First-principles data

compound	space group	case	method	remark	result	measured
orthorhombic Mo₃Al	Immm	-	SG4	-	volume 15 Å³/atom	-
L12 Fe₃Pt	Pm-3m	+2.4% biaxial strain in the (110) plane, other dimensions held	HSE	-	calculated band gap 0.0 eV	-
tetragonal BaCoCuP₂	I-4m2	-	SevenNet-l3i5 (machine-learned potential)	-	shear modulus (Hill average) 37.18 GPa; Young's modulus (Hill average) 96.96 GPa; elastic constant C11 157.2 GPa; elastic constant C12 45.38 GPa; elastic constant C13 64.38 GPa; elastic constant C33 94.17 GPa	-
hexagonal AgYAl	P6₃/mmc	-	r²SCAN	-	volume 22 Å³/atom	-
tetragonal Nb₄Rh₄Ga₂BiSb	I-4	on the lattice of Nb4Co4Ga2BiSb	HSE	without LO-TO splitting	highest zone-center phonon frequency 323 cm-1	-
trigonal YAgTe₂	P3m1	-	GGA-PBEsol	-	density 6.181 g/cm³; mean distance to the nearest neighbour 2.809 Å; lattice constant a 4.437 Å; lattice constant c 7.122 Å; mean distance from the Te site to its first shell of neighbours 2.942 Å	density = 6.6 g/cm³ (trigonal, CuScS2 type, X-ray), a = 4.323, c = 7.03 Å (trigonal, CuScS2 type)
orthorhombic TiNb₂Mo₃	Cmm2	+1.2% biaxial strain in the (100) plane	MACE-MPA-0 (machine-learned potential)	-	volume 17 Å³/atom	-
rhombohedral Ti₂TaMo₂	R-3m	-	MS0	doubtful: it includes the strain energy of another functional's geometry	formation energy -0.1 eV/atom	-
rhombohedral BeCd₃S₂Se₂	R3m	-	r²SCAN	-	density 4.891 g/cm³; mean distance to the nearest neighbour 2.417 Å; lattice constant a 4.063 Å; lattice constant c 40.49 Å; mean distance from the Cd site to its 4 nearest neighbours 2.563 Å	-
AgNCO	P21/m	-4.5% uniaxial strain along [100]	MN12-L	-	calculated smallest direct gap 3.097 eV	-
orthorhombic ZrTiSi₂	Pmc2₁	-	r²SCAN	-	lattice constant a 3.717 Å; lattice constant b 5.168 Å; lattice constant c 6.793 Å; density 4.969 g/cm³; mean distance to the nearest neighbour 2.539 Å	-
cubic TaNi₄Cu	F-43m	-	HISS+SOC	-	calculated band gap 0.0 eV	-
monoclinic Hg₂Ge₂Sb₃As	C2	-	r²SCAN	-	formation energy 0.1 eV/atom	-
monoclinic K₂PbHfTe₄	P2/m	-	GGA-PBEsol	-	volume 34 Å³/atom	-
tetragonal ZrCoSi	P4/nmm	-	r²SCAN	-	density of states within about 0.4 eV of the Fermi level 0.643 states/eV per atom	-
orthorhombic WMoRu₅Ag	Amm2	-	HISS+SOC	-	density of states within about 0.2 eV of the Fermi level 0.400 states/eV per atom	-
Cs2P2SO5	Imm2	-1% biaxial strain in the (001) plane	GGA-PBEsol	-	lowest optical phonon at the zone centre (negative if imaginary) -45.57 cm⁻¹; mean electronic relative permittivity 2.469; long-wavelength refractive index (mean over directions) 1.571	-
RaAuSeF	P4/nmm	on the lattice of RaAuSF	WC	-	calculated smallest direct gap 0.201 eV	-
monoclinic MgPbSn₂Te₄	P2/m	+3% biaxial strain in the (001) plane	r²SCAN	-	volume 33 Å³/atom	-
Mn4SSeTe2	R3m	-	PET-OMat-S (machine-learned potential)	-	formation energy -0.2 eV/atom	-
trigonal Ta₄CuAl₃	P3m1	-	EAM (force field)	-	lowest optical phonon at the zone centre (negative if imaginary) -41.76 cm⁻¹	-
rhombohedral BaSr₂In₃Sn₃H₃	R3	-	PBE0+SOC	-	calculated band gap 1.3 eV	-
tetragonal Pt₂PdGa	P4/mmm	-	PET-OMat-S (machine-learned potential)	-	shear modulus (Hill average) 46.39 GPa; Young's modulus (Hill average) 128.3 GPa; elastic constant C11 258.9 GPa; elastic constant C12 127.3 GPa; elastic constant C13 162.9 GPa; elastic constant C33 214.0 GPa	-
rhombohedral Ti₂GaC	R-3m	-	HSE	-	formation energy -0.9 eV/atom	-
rhombohedral In₅N₄P	R3m	at 5 GPa	WC	-	volume 17 Å³/atom	-
trigonal TiPtS₃Se	P3m1	-	HSE06+D3(BJ)	-	formation energy -0.6 eV/atom	-
tetragonal Cu₂HgPbS₄	I-42m	at 4 GPa	r2SCAN+SOC	-	density of states within about 0.2 eV of the Fermi level 0.170 states/eV per atom	-
monoclinic CaLaZnSbO₆	Cm	-	GGA-PBEsol	-	bulk modulus 144 GPa	-
D022 TaAl3	I4/mmm	-	MACE-MPA-0 (machine-learned potential)	without LO-TO splitting	highest zone-center phonon frequency 366 cm-1	-
rhombohedral LaH₂I	R-3m	-	vdW-DF-C09	-	calculated smallest direct gap 2.474 eV	-
ScGe	Cmcm	-0.8% biaxial strain in the (001) plane	PET-MAD-S 1.6 (machine-learned potential)	without LO-TO splitting	highest zone-center phonon frequency 263 cm-1	-
tetragonal TiNiCuSi₂	I-4m2	on the lattice of ZrNiCuSi2	r²SCAN	-	mean distance to the nearest neighbour 2.406 Å; mean distance from the Ti site to its 16 nearest neighbours 2.991 Å	-